Simulation summary

We ran BEEF-vdW on KGaSnS4 (I-4) and found that its mean electron effective mass is 0.53 m_e.